Simulation summary

According to optB88-vdW, monoclinic GeSiO₄ (No. 5) (+2.4% [100] uniaxial strain, lateral dimensions fixed) (remark: doubtful) has a hole effective mass (harmonic mean over directions) of 2.012 m_e.
As measured, unstrained TiO2 (anatase, I41/amd) has a hole mass of 0.8 m_e (298 K). According to AM05, cubic TiO₂ (No. 225) (same cell size and shape as ZrO₂) has a hole effective mass (harmonic mean over directions) of 0.575 m_e.